Simulation summary

* C2 Cr1 Ti1 [R-3m], Mo dopant on a Cr site, 1 of 7 replaced: PBEsol density of states within about 0.4 eV of the Fermi level 0.511 states/eV per atom
* Ruddlesden-Popper Ba2PbO4 [I4/mmm], (001) surface, 20.1 Å film: r2SCAN (remark: doubtful: it includes the strain energy of another functional's geometry) surface energy 0.6 J/m²
* WMoO6 [Pm], sheet, 1 layer: vdW-DF-C09 (remark: doubtful) electron affinity 7.0 eV
* HgMnO3 [Pm-3m]: optB88-vdW magnetic moment 0.6 μB per atom
* Co2 Ni1 [P-3m1], (0001) facet, 12.0 Å thick layer: LDA density of states within about 0.2 eV of the Fermi level 1.187 states/eV per atom, spin polarisation near the Fermi level -73.23 %, largest spin moment on one atom 1.779 μB
* Al3 N4 Y1 [P3m1], (11-20) facet, 6.5 Å thick layer: HSE06 electron affinity 2.1 eV
* In1 N6 Sc5 [C2/m], (100) facet, 14.3 Å thick layer: PBEsol electron affinity 3.4 eV
* Bi5 Sb1 Se9, two-dimensional structure: PBE+D3(BJ) (remark: doubtful) electron affinity 5.0 eV
* cuprostibite (Cu<sub>2</sub>Sb), (001) facet, 6.1 Å thick layer: LDA (remark: doubtful: it includes the strain energy of another functional's geometry) surface energy 0.7 J/m²
* Hf4ZrSe10 [C2/m], sheet, 2 layers: HSE06@PBE electron affinity 4.7 eV
* Hf1 O4 Sn1 [F-43m], neutral O monovacancy, cell size N<sub>atoms</sub> = 24: PBE mean outward shift of the defect site's first shell of neighbours -0.270 Å, largest shift of a host atom 0.404 Å
* SnSiO4 [Cmmm], neutral Sn-on-Si antisite, 24-atom cell, from the pure elements: SevenNet-l3i5 (machine-learned potential) formation energy 3.3 eV
* MgCd3Zn2O6 [P3m1], neutral O vacancy (site 5 of 6), 36-atom cell, from the pure elements: r2SCAN formation energy 2.2 eV
* BaSrAl8 [C2/m]: MACE-MPA-0 (machine-learned potential) elastic Debye temperature 346.8 K
* Hf1 Se2 [P6<sub>3</sub>/mmc]: LDA (remark: doubtful) density of states within about 0.2 eV of the Fermi level 0.192 states/eV per atom
* Si1 Ta2 [I4/mcm], neutral Ta monovacancy, cell size N<sub>atoms</sub> = 24: LDA density of states within about 0.4 eV of the Fermi level 0.579 states/eV per atom